{"compound": "BaCu2HfS4", "space_group": "I222", "method": "r²SCAN", "energy of formation [eV/atom]": -1.3}
{"compound": "Co6FeZn", "space_group": "P-6m2, #187", "method": "r²SCAN", "energy of formation [eV/atom]": 0.1}
{"compound": "Nb14RuTa", "space_group": "P4/mmm, #123", "method": "r²SCAN", "energy of formation [eV/atom]": -0.1}
{"compound": "Cl5FeI", "space_group": "C2/c, #15", "method": "r2SCAN+U+rVV10", "energy of formation [eV/atom]": -0.6}
{"compound": "CuF3H", "space_group": "P2_1/c, #14", "method": "r²SCAN", "energy of formation [eV/atom]": -1.7}
{"compound": "Ag4Au8Sb", "space_group": "Pmm2, #25", "method": "r²SCAN", "energy of formation [eV/atom]": 0.0}
{"compound": "ScRh3As2", "space_group": "C2/m", "method": "r²SCAN", "energy of formation [eV/atom]": -0.8}
{"compound": "Mg2Pt5Sn", "space_group": "Pbam, #55", "method": "r²SCAN", "energy of formation [eV/atom]": -0.7}
{"compound": "ClF3Pd", "space_group": "P1, #1", "method": "r2SCAN+rVV10", "energy of formation [eV/atom]": -1.2}
{"compound": "Sr3Zn7Al2", "space_group": "R-3m", "method": "r²SCAN", "energy of formation [eV/atom]": -0.2}
{"compound": "Br6InSrTm", "space_group": "P-31c, #163", "method": "r2SCAN+rVV10", "energy of formation [eV/atom]": -1.9}
{"compound": "NbTi", "space_group": "Pmma, #51", "method": "r²SCAN", "energy of formation [eV/atom]": 0.1}
{"compound": "Ga5Gd3Ni", "space_group": "P-62m, #189", "method": "r²SCAN", "energy of formation [eV/atom]": -0.7}
{"compound": "GaO3Sb", "space_group": "Cc, #9", "method": "r²SCAN", "energy of formation [eV/atom]": -1.7}
{"compound": "Ba3PdI2", "space_group": "Immm", "method": "r2SCAN+rVV10", "energy of formation [eV/atom]": -1.3}
{"compound": "AuHf2Ni2Zn3Zr", "space_group": "Amm2, #38", "method": "r²SCAN", "energy of formation [eV/atom]": -0.5}
{"compound": "Ni2PdRh", "space_group": "I4/mmm, #139", "method": "r²SCAN", "energy of formation [eV/atom]": 0.0}
{"compound": "Cl2ILu", "space_group": "C2/m, #12", "method": "r2SCAN+rVV10", "energy of formation [eV/atom]": -2.3}
{"compound": "Al2NiZr6", "space_group": "P-62m, #189", "method": "r²SCAN", "energy of formation [eV/atom]": -0.4}
{"compound": "Ag3CeCs2F12", "space_group": "C2, #5", "method": "r²SCAN", "energy of formation [eV/atom]": -2.4}
{"compound": "Ag6Ca2In", "space_group": "P-3m1, #164", "method": "r²SCAN", "energy of formation [eV/atom]": -0.2}
{"compound": "AsGe5Te4", "space_group": "I4/mmm, #139", "method": "r2SCAN+rVV10", "energy of formation [eV/atom]": 0.0}
{"compound": "Pt3SiSr4", "space_group": "Pmm2, #25", "method": "r²SCAN", "energy of formation [eV/atom]": -0.8}
{"compound": "CTa4Te5", "space_group": "C2/m, #12", "method": "r²SCAN", "energy of formation [eV/atom]": -0.4}
{"compound": "Ag2ScNpO6", "space_group": "P21/c", "method": "r²SCAN", "energy of formation [eV/atom]": -2.2}
{"compound": "Rb2MnZrS4", "space_group": "Fddd", "method": "r2SCAN+rVV10", "energy of formation [eV/atom]": -1.5}
{"compound": "O6RuSr2Zr", "space_group": "Fm-3m, #225", "method": "r²SCAN", "energy of formation [eV/atom]": -2.8}
{"compound": "Ac3Cs3Se8U", "space_group": "R-3m, #166", "method": "r2SCAN+rVV10", "energy of formation [eV/atom]": -2.0}
{"compound": "Ga3InPd", "space_group": "P2_1/m, #11", "method": "r²SCAN", "energy of formation [eV/atom]": -0.2}
{"compound": "Pb3As2Te6", "space_group": "R-3m", "method": "r2SCAN+rVV10", "energy of formation [eV/atom]": -0.2}
{"compound": "I6MgU", "space_group": "P-31m, #162", "method": "r2SCAN+rVV10", "energy of formation [eV/atom]": -1.1}
{"compound": "ordered RhIn0.75Ga0.25", "space_group": "P4/mmm, #123", "method": "r²SCAN", "energy of formation [eV/atom]": -0.6}